orthorhombic CsMgScS3 (Cmcm, no. 63) | r2SCAN+rVV10 shifted to the HSE06 gap | direct optical absorption onset E_onset at 1 μm⁻¹: 3.54 eV | calculated absorption onset energy minus bandgap: 0.24 eV | direct optical absorption onset E_onset at 10 μm⁻¹: 3.72 eV | absorption coefficient at 589 nm from direct transitions: 0.00 per μm | ideal solar cell efficiency for a 0.5 μm thick absorber with direct absorption only: 1.0 %
hexagonal TmMn6Sn6 (P6/mmm, no. 191) | r2SCAN meta-GGA | nearest-neighbour Mn–Sn distance: 2.76 Å | nearest-neighbour Tm–Sn distance: 3.06 Å
monoclinic KFeSe2 (C2/c, no. 15) | r2SCAN+rVV10 | EFG tensor eigenvalue Vzz for K: 0.61 ×10²¹ V/m² | EFG asymmetry (K): 0.08 | absolute value of eQV_zz/h at the potassium nucleus: 0.891 MHz | highest pure quadrupole resonance frequency of potassium: 0.446 MHz | EFG tensor eigenvalue Vzz for Fe: -1.67 ×10²¹ V/m² | EFG asymmetry (Fe): 0.43
monoclinic Sr2GaSnP (P2_1/m, no. 11) | r2SCAN+rVV10 | electronic density of states N(EF) with SO coupling: 0.03 per eV per atom
MnPd3Cu (C2/c) | r2SCAN meta-GGA | n(Mn 3d) per atom summed over filled states: 5.4 | occupied Mn 3d band centre relative to EF: -3.08 eV | n(Pd 4d) per atom summed over filled states: 9.4 | occupied Pd 4d band centre relative to EF: -2.75 eV | n(Cu 3d) per atom summed over filled states: 9.8 | occupied Cu 3d band centre relative to EF: -2.30 eV
monoclinic Sc2CuAs (P2_1/m, no. 11) | r2SCAN meta-GGA | E_f: -0.84 eV atom⁻¹
monoclinic CrPSe4 (C2/m, no. 12) | r2SCAN+rVV10 | elastic stiffness C11: 108 GPa | elastic stiffness C12: 32.2 GPa | elastic stiffness C13: 12.5 GPa | elastic stiffness C22: 70.6 GPa | elastic stiffness C23: 11.8 GPa | elastic stiffness C33: 29.1 GPa
orthorhombic W2MoNiB3 (Cmcm, no. 63) | r2SCAN meta-GGA | mean Bader effective charge QB of W: 0.88 e | mean Bader effective charge QB of Mo: 0.83 e | mean Bader effective charge QB of Ni: -0.28 e | mean Bader effective charge QB of B: -0.77 e
orthorhombic La3InSe6 (Cmc2_1, no. 36) | r2SCAN+rVV10 | mean Bader effective charge QB of La: 1.87 e | mean Bader effective charge QB of In: 1.13 e | mean Bader effective charge QB of Se: -1.12 e
Hf2O(AsO4)2 (C2/m) | r2SCAN meta-GGA | n(O 2p) per atom summed over filled states: 5.0 | oxygen 2p band centre (filled states only, valence band top at zero): -2.23 eV
tetragonal BaCaMgAu2 (I-4m2, no. 119) | r2SCAN meta-GGA | Ba 5d partial density of states at the Fermi level per eV per Ba atom: 0.87 | Ca 3d partial density of states at the Fermi level per eV per Ca atom: 0.59 | Au 5d partial density of states at the Fermi level per eV per Au atom: 0.049
orthorhombic CmSb3O9 (Cmcm, no. 63) | r2SCAN meta-GGA | energy separation to the next valence band of the same spin: 0.02 eV